Computed values

According to r2SCAN+rVV10, CsNi$_{4}$Sc$_{16}$Ge$_{4}$Te$_{16}$ in P-6m2, no. 187 has a magnetic moment of 0.00 μB per atom. According to r2SCAN, Mn$_{7}$Ni$_{2}$Al$_{7}$ in Pmmm, no. 47 has a density of 5.53 g/cm³, an energy above competing phases of 55 meV/atom, a cohesive energy of 3.89 eV/atom and a states at Fermi level of 0.49 per eV per atom. At the r2SCAN level, Cu$_{17}$Te$_{3}$S$_{10}$ in C2, no. 5 shows a magnetic moment of 0.00 μB per atom. At the r2SCAN+rVV10 level, Rb$_{4}$SeS$_{3}$ in P31m, no. 157 shows a shear modulus of 8 GPa and a Young's modulus of 21 GPa. According to r2SCAN, Sr8O7(O2) in Immm has a calculated band gap of 3.61 eV. At the r2SCAN level, TiCoRu2Al2 in P-3m1 shows a root-mean-square Fermi velocity of 4.57 10⁵ m/s, a plasma frequency along a of 4.07 eV, a plasma frequency along b of 4.07 eV and a plasma frequency along c of 3.32 eV. At the r2SCAN level, Hf$_{3}$TaC$_{4}$ in Cmmm, no. 65 shows a density of 13.13 g/cm³, an energy above competing phases of -1 meV/atom, a cohesive energy of 8.21 eV/atom and a states at Fermi level of 0.17 per eV per atom. According to r2SCAN, Pt$_{10}$Au$_{5}$B$_{2}$ in P31m, no. 157 has a magnetic moment of 0.00 μB per atom. According to r2SCAN, the (001) surface of Zn$_{8}$Ti$_{12}$N$_{9}$ in P-1, no. 2 has a surface energy of 0.49 J/m². According to r2SCAN+rVV10, Sr$_{3}$La$_{4}$O$_{3}$ in I4/mmm, no. 139 (remark: the magnetic order is undecided) has a magnetic moment of 0.09 μB per atom. According to r2SCAN, the (01-11) surface of Na$_{15}$LiRh$_{8}$F$_{48}$ in P3, no. 143 (remark: perhaps lowered by a distortion) has a surface energy of 0.34 J/m². According to r2SCAN, Mg$_{4}$Re$_{25}$ in I-43m, no. 217 (face: (1 0 0)) has a mean surface energy of the equilibrium shape of 3.00 J/m², a share of the equilibrium shape on its main form of face of 38 %, a flatness of the equilibrium shape of 1, an elongation of the equilibrium shape of 1, a sphericity of the equilibrium shape of 0.96 and a formation energy of a 5 nm particle of 0.339 eV per atom. At the r2SCAN level, SrIr$_{2}$BeB in I4mm, no. 107 shows a formation energy of -0.61 eV per atom. At the r2SCAN+rVV10 level, the (102) surface of Mg$_{4}$Se$_{3}$S in I-42m, no. 121 shows a surface energy of 0.66 J/m². At the r2SCAN level, Pd$_{3}$Zn$_{23}$ in P-6, no. 174 shows a volume of 14.0 Å³ per atom. According to r2SCAN, the (11-23) surface of Ac$_{3}$AsS$_{3}$ in R3c, no. 161 has a surface energy of 0.86 J/m². At the G0W0@r2SCAN (with r2SCAN's spin-orbit coupling added) level, In$_{6}$AsP$_{5}$ in C222, no. 21 shows a calculated least direct gap by G0W0 with spin-orbit coupling of 1.20 eV and a calculated excess of the least direct gap over the band gap by G0W0 with spin-orbit coupling of 0.00 eV. At the r2SCAN level, pyrochlore Cd$_{2}$Ta$_{2}$O$_{7}$ shows a shear modulus of 94 GPa and a Young's modulus of 239 GPa. According to r2SCAN+rVV10, RuPtAs in Fm-3m, no. 225 has a magnetic moment of 0.00 μB per atom. According to r2SCAN, a neutral S monovacancy in Rb$_{3}$La$_{2}$AuS$_{4}$ in R-3m, no. 166 (S-rich growth conditions) has a formation energy of 5.20 eV. According to r2SCAN, the (20-23) surface of Hf$_{2}$TiW$_{3}$ in P6$_{3}$/mmc, no. 194 has a surface energy of 2.84 J/m². At the r2SCAN+rVV10 level, Ba$_{2}$PbGe$_{2}$O$_{7}$ in P-1, no. 2 shows a bulk modulus of 61 GPa. According to r2SCAN+rVV10, SeO$_{2}$ in P4$_{1}$2$_{1}$2, no. 92 has a magnetic moment of 0.00 μB per atom. At the r2SCAN level, AgNb$_{2}$Se$_{4}$ in Cmce, no. 64 shows a shear modulus of 22 GPa and a Young's modulus of 59 GPa.